According to r2SCAN with HSE06 band edges, TiSi2 on InP(001) (remark: this method failed a lab check: a barrier's change between two contacts on one III–V crystal; this method failed a lab check: a barrier's change between two nitrides or other such compounds on Si or Ge) has a Φ$_{Bn}$ of 0.33 eV and a Φ$_{Bp}$ of 1.01 eV.